First-principles data

At the HSEsol+SOC level, a K2MoO2S2(0 0 1) slab in C2/c (slab thickness = 12.3 Å) shows an electron affinity of 3.24 eV.
According to r²SCAN, an isolated sheet of RhTeBr has an electron affinity of 5.27 eV.
At the HSE06 level, an ordered CdS0.2Se0.8(1 0 0) slab in I-4 (slab thickness = 9.5 Å) shows an electron affinity of 4.47 eV.
According to HSE06, a MgAgCl3(11-20) slab in R-3 (slab thickness = 6.5 Å) has an electron affinity of 3.32 eV.
At the HSE06 level, a SrNiTeO6(11-20) slab in P312 (slab thickness = 5.0 Å) shows an electron affinity of 4.92 eV.
According to HSE06, a neutral vacant Y site (VY) in a sheet of YInI6 (32-atom supercell) has an electron affinity of 5.41 eV.
At the PBEsol level, a Cs2TlAs(0 1 0) slab in Amm2 (slab thickness = 11.2 Å) shows an electron affinity of 1.76 eV.
According to HISS, the (100) surface of CaTl2Br4 in C2/m (6.1 Å film) has an electron affinity of 2.59 eV.
At the HSEsol level, the (100) surface of Cu2GeSe3 in Cmc21 (11.7 Å film) shows an electron affinity of 4.10 eV.
At the r²SCAN level, a TlCdSbCl6(11-20) slab in P312 (slab thickness = 3.4 Å) shows an electron affinity of 4.25 eV.
At the HSE06 level, a CdSn3Se4(10-10) slab in R-3m (slab thickness = 4.8 Å) (remark: doubtful: the cells may differ in a second way, such as a distortion that only some of them made, so their differences needn't come from the stated change) shows an electron affinity of 3.85 eV.
According to PBEsol, an ordered Sn0.5Ge0.5(10-10) slab in P63mc (3.7 Å thick hydrogen-passivated film) has an electron affinity of 3.71 eV.
According to r²SCAN+D3(BJ), an isolated sheet of HfZrSnS6 in R3 (1-layer slab) has an electron affinity of 5.85 eV.
According to WC, an InAl2AsSb2(0 1 0) slab in Imm2 (slab thickness = 19.4 Å) has an electron affinity of 4.09 eV.
According to HSE06, the (100) surface of Na3BrI2 in Immm (11.0 Å film) has an electron affinity of 2.09 eV.
At the r²SCAN+rVV10 level, a FeSbSe(0 1 0) slab in P21/c (slab thickness = 12.1 Å) shows an electron affinity of 4.65 eV.
According to PBEsol, an AgInSe2(0 1 0) slab in Pna21 (slab thickness = 17.1 Å) has an electron affinity of 4.84 eV.
At the rev-vdW-DF2 level, an isolated sheet of Pt2PdSe6 in P-31m (1-layer slab) shows an electron affinity of 4.78 eV.
According to r²SCAN+rVV10, the (100) surface of InGaPSb in Pmm2 (14.7 Å film) has an electron affinity of 4.24 eV.
At the PBEsol level, a (10-11) slab of AlP3 (roughly 10 Å in thickness, outermost Al sites occupied by Ga) shows an electron affinity of 4.62 eV.
At the HSE06 level, a (100) slab of Ca2CuFeO3S (roughly 8 Å in thickness, outermost Fe sites occupied by Al) (remark: doubtful) shows an electron affinity of 3.00 eV.
According to PBEsol, a CaHOF(1 0 0) slab in Pmn21 (slab thickness = 5.3 Å) has an electron affinity of 1.40 eV.
At the TM level, an YTlSSe(11-20) slab in P63mc (slab thickness = 10.1 Å) shows an electron affinity of 2.47 eV.
At the HSE06 level, a Ta2SnO6(1 1 0) slab in C2/m (slab thickness = 14.1 Å) shows an electron affinity of 2.41 eV.